Calculated properties

formula; symmetry; method; elastic stiffness constant C13 [GPa]; elastic stiffness constant C33 [GPa]; elastic stiffness constant C44 [GPa]; Hill-averaged Poisson ratio
tin selenide SnSe₂; R3̄m, No. 166; DFT (LDA); 20.07; 23.98; 8.25; 0.285